crystal & case & method & remark & shortest edge length of the pseudo-cubic unit cell [Å] & intermediate axis length of the pseudocubic unit cell [Å] & longest pseudocubic lattice parameter [Å] \\
\hline
tetragonal (P42/nmc) phase of Hf$_{0.5}$Zr$_{0.5}$O$_2$ doped with Gd on 6.25% of cation sites, with 1.56% of the O sites vacant for charge compensation & in-plane cell vectors of the polar phase's (001) plane scaled by -2% biaxial strain, own orientation of lowest energy, one special quasi-random Hf$_{15}$Zr$_{15}$Gd$_2$O$_{63}$ cell & GGA-PBEsol & not checked against measurements & 4.951 & 5.154 & 5.186 \\
non-polar orthorhombic (Pbcn) HfO2 with Se on 6.25% of the anion sites & Hf$_{32}$O$_{60}$Se$_4$ supercell, cell shape and volume relaxed to zero stress & r2SCAN+rVV10 & not checked against measurements & 5.032 & 5.237 & 5.730 \\
zirconium-substituted P21/c HfO$_2$ (25% of cation sites) with the dopants filling adjacent cation planes in turn, the planes stacked along the polar phase's b axis & Hf$_{24}$Zr$_8$O$_{64}$ supercell, cell shape and volume relaxed to zero stress & HSE06 & - & 5.133 & 5.180 & 5.307 \\
12.5 cat.% Y + 6.25 cat.% Ti co-doped tetragonal Hf$_{0.5}$Zr$_{0.5}$O$_2$ (P42/nmc) with compensating O vacancies on 3.12% of O sites & fully relaxed, single Hf$_{13}$Zr$_{13}$Y$_4$Ti$_2$O$_{62}$ SQS & LDA & not checked against measurements; the tetragonal cell is distorted, and is tetragonal only on average & 5.042 & 5.061 & 5.099 \\
monoclinic (P21/c) Hf0.5Zr0.5O2 with Ca on 3.12% of the cation sites and compensating vacancies on 1.56% of the O sites & clamped to the polar phase's (001) plane at -3% biaxial strain, in its own lowest orientation, one quasi-random Zr16Hf15CaO63 cell & r²SCAN & not checked against measurements & 4.904 & 5.111 & 5.441 \\
Ba-doped monoclinic Hf$_{0.75}$Zr$_{0.25}$O$_2$ (P21/c) with Ba on 3.12% of cation sites and charge-compensating vacancies on 1.56% of O sites & fully relaxed, single Hf$_{23}$Zr$_8$BaO$_{63}$ SQS & LDA & not checked against measurements & 5.058 & 5.177 & 5.227 \\
titanium-doped tetragonal-phase ZrO$_2$ (P42/nmc), doping level 6.25% of cation sites & in-plane cell vectors of the polar phase's (001) plane scaled by 0% biaxial strain, own orientation of lowest energy, one special quasi-random Zr$_{30}$Ti$_2$O$_{64}$ cell & r²SCAN & not checked against measurements & 5.053 & 5.087 & 5.288 \\
monoclinic P21/c ZrO$_2$ co-doped with Al (12.5%) and W (6.25%) on the cation sublattice & fully relaxed, single Zr$_{26}$Al$_4$W$_2$O$_{64}$ SQS & r2SCAN+rVV10 & not checked against measurements & 5.089 & 5.099 & 5.339 \\
silicon-doped tetragonal-phase Hf$_{0.5}$Zr$_{0.5}$O$_2$ (P42/nmc), doping level 6.25% of cation sites & in-plane cell vectors of the polar phase's (111) plane scaled by +1% biaxial strain, own orientation of lowest energy, one special quasi-random Hf$_{15}$Zr$_{15}$Si$_2$O$_{64}$ cell & r²SCAN & not checked against measurements; the tetragonal cell is distorted, and is tetragonal only on average & 5.041 & 5.128 & 5.223 \\
antipolar orthorhombic (Pbca) ZrO2 with Ba on 3.12% of the cation sites and compensating vacancies on 1.56% of the O sites & clamped to the polar phase's (111) plane at -1% biaxial strain, in its own lowest orientation, one quasi-random Zr31BaO63 cell & r2SCAN+rVV10 & not checked against measurements & 5.028 & 5.101 & 5.265 \\
monoclinic (P21/c) ZrO2 with Lu on 18.8% of the cation sites and compensating vacancies on 4.69% of the O sites & stress-free, one quasi-random Zr26Lu6O61 cell & GGA-PBEsol & not checked against measurements; the monoclinic phase is strongly distorted & 5.182 & 5.189 & 5.317 \\
antipolar Pbca-Hf$_{0.5}$Zr$_{0.5}$O$_2$ with 6.25% of the host cations replaced by boron and 1.56% of the oxygen sites left vacant to compensate & fully relaxed, single Hf$_{15}$Zr$_{15}$B$_2$O$_{63}$ SQS & r²SCAN & not checked against measurements & 5.060 & 5.062 & 5.233 \\
titanium-doped tetragonal-phase Hf$_{0.5}$Zr$_{0.5}$O$_2$ (P42/nmc), doping level 6.25% of cation sites & in-plane cell vectors of the polar phase's (001) plane scaled by -3% biaxial strain, own orientation of lowest energy, one special quasi-random Hf$_{15}$Zr$_{15}$Ti$_2$O$_{64}$ cell & GGA-PBEsol & not checked against measurements & 4.864 & 5.077 & 5.257 \\
tetragonal (P42/nmc) phase of ZrO$_2$ doped with Mg on 3.12% of cation sites, with 1.56% of the O sites vacant for charge compensation & in-plane cell vectors of the polar phase's (001) plane scaled by 0% biaxial strain, own orientation of lowest energy, one special quasi-random Zr$_{31}$MgO$_{63}$ cell & LDA & not checked against measurements & 5.014 & 5.019 & 5.203 \\
monoclinic (P21/c) ZrO2 with Gd on 6.25% of the cation sites and compensating vacancies on 1.56% of the O sites & clamped to the polar phase's (001) plane at 0% biaxial strain, in its own lowest orientation, one quasi-random Zr30Gd2O63 cell & r2SCAN+rVV10 & not checked against measurements & 5.088 & 5.277 & 5.320 \\
Y-doped monoclinic Hf$_{0.5}$Zr$_{0.5}$O$_2$ (P21/c) with Y on 6.25% of cation sites and charge-compensating vacancies on 1.56% of O sites & in-plane cell vectors of the polar phase's (001) plane scaled by +2% biaxial strain, own orientation of lowest energy, one special quasi-random Hf$_{15}$Zr$_{15}$Y$_2$O$_{63}$ cell & r2SCAN+rVV10 & not checked against measurements & 5.156 & 5.163 & 5.368 \\
monoclinic P21/c HfO$_2$ co-doped with In (6.25%) and Ta (6.25%) on the cation sublattice & fully relaxed, single Hf$_{28}$In$_2$Ta$_2$O$_{64}$ SQS & GGA-PBEsol & not checked against measurements & 5.096 & 5.173 & 5.272 \\
tetragonal (P42/nmc) Hf0.5Zr0.5O2 with Lu on 6.25% of the cation sites and compensating vacancies on 1.56% of the O sites & stress-free, one quasi-random Hf15Zr15Lu2O63 cell & GGA-PBEsol & not checked against measurements & 5.068 & 5.073 & 5.150 \\
Si:Hf$_{0.5}$Zr$_{0.5}$O$_2$, monoclinic P21/c, with Si on 3.12% of cation sites and uncompensated V_O on 1.56% of O sites & fully relaxed, single Zr$_{16}$Hf$_{15}$SiO$_{63}$ SQS & LDA & not checked against measurements & 5.040 & 5.142 & 5.221 \\
antipolar Pbca Hf$_{0.5}$Zr$_{0.5}$O$_2$ co-doped with 12.5% La and 6.25% Ge on the cation sublattice and charge-compensated by 3.12% vacancies on the O sublattice & fully relaxed, single Hf$_{13}$Zr$_{13}$La$_4$Ge$_2$O$_{62}$ SQS & r²SCAN & not checked against measurements & 5.112 & 5.164 & 5.279 \\
cerium-doped tetragonal-phase Hf$_{0.5}$Zr$_{0.5}$O$_2$ (P42/nmc), doping level 6.25% of cation sites & in-plane cell vectors of the polar phase's (001) plane scaled by 0% biaxial strain, own orientation of lowest energy, one special quasi-random Hf$_{15}$Zr$_{15}$Ce$_2$O$_{64}$ cell & GGA-PBEsol & not checked against measurements & 5.061 & 5.076 & 5.260 \\
tetragonal (P42/nmc) Hf0.5Zr0.5O2 with Sc on 6.25% of the cation sites and compensating vacancies on 1.56% of the O sites & clamped to the polar phase's (111) plane at -2% biaxial strain, in its own lowest orientation, one quasi-random Hf15Zr15Sc2O63 cell & LDA & not checked against measurements; the tetragonal cell is distorted, and is tetragonal only on average & 4.996 & 5.002 & 5.095 \\
tetragonal (P42/nmc) phase of HfO$_2$ doped with Y on 6.25% of cation sites, with 1.56% of the O sites vacant for charge compensation & in-plane cell vectors of the polar phase's (001) plane scaled by -2% biaxial strain, own orientation of lowest energy, one special quasi-random Hf$_{30}$Y$_2$O$_{63}$ cell & LDA & not checked against measurements & 4.893 & 5.065 & 5.090 \\
baddeleyite-type (P21/c) ZrO$_2$ with 3.12% of O sites left empty and no charge compensation of the vacancies & sharing the in-plane lattice of the polar phase's (001) film at 0% biaxial strain, in the orientation where its own energy is lowest, Zr$_{32}$O$_{62}$ computational cell & LDA & not checked against measurements & 5.017 & 5.212 & 5.217 \\